DFT results

| Crystal | Symmetry | System | Functional | Result |
|---|---|---|---|---|
| Cd4MgZnSe5Te | Cm | -1% biaxial strain in the (001) plane | HSE06 | longest distance from Se to its first shell of neighbours 2.688 Å; strain normal to the (001) plane 1.080 % |
| Al$_{2}$Cd$_{3}$La | P6/mmm | - | rev-vdW-DF2 | volume 23 Å³ per atom |